{"compound": "stannite Cu₂CdSiTe₄", "system": "Ca on the Cu site, 1 out of 8", "method": "r2SCAN", "lattice constant a [Å]": 6.240, "lattice constant c [Å]": 12.04, "mean distance from the doped site to its 4 nearest neighbours [Å]": 2.979, "change in volume per atom [%]": 4.561}
{"compound": "TiNb₃C₂P₂", "space_group": "P3m1", "system": "Se on the P site (next to 3 Nb and 3 Ti), 1 out of 8", "method": "r2SCAN", "lattice constant a [Å]": 3.286, "lattice constant c [Å]": 11.53, "mean distance from the doped site to its 6 nearest neighbours [Å]": 2.614, "change in volume per atom [%]": 0.800}
{"compound": "Cd2Hg2ZnTe5", "space_group": "I-4m2", "method": "r2SCAN", "lattice constant a [Å]": 4.570, "lattice constant c [Å]": 32.51}
{"compound": "Pd₂Ag₂Al", "space_group": "I4/mmm", "method": "r2SCAN", "lattice constant a [Å]": 2.910, "lattice constant c [Å]": 18.32, "density [g/cm³]": 9.755, "mean distance to the nearest neighbour [Å]": 2.695, "shortest distance between two atoms [Å]": 2.571}
{"compound": "Sr2Au4AgGa3", "space_group": "C222", "method": "r2SCAN", "lattice constant a [Å]": 6.374, "lattice constant b [Å]": 6.414, "lattice constant c [Å]": 10.71}
{"compound": "Ba₃CaFe₂O₉", "space_group": "P3̄m1", "method": "r2SCAN", "lattice constant a [Å]": 5.679, "lattice constant c [Å]": 7.048}
{"compound": "ordered ZrSe₀.₇₅Te₁.₂₅", "space_group": "Pm", "method": "r²SCAN+D3(BJ)", "lattice constant a [Å]": 6.574, "lattice constant b [Å]": 3.909, "lattice constant c [Å]": 13.54, "density [g/cm³]": 5.915, "mean distance to the nearest neighbour [Å]": 2.773, "β of the conventional cell [°]": 90.19}
{"compound": "ordered GaP₀.₅As₀.₅", "space_group": "Pmc2₁", "method": "r2SCAN", "lattice constant a [Å]": 3.932, "lattice constant b [Å]": 7.867, "lattice constant c [Å]": 11.10}